{"compound": "M-yttrium orthotantalate", "space_group": "C2/c, #15", "method": "PBEsol", "energy relative to the P2/c structure [meV/atom]": 5.84}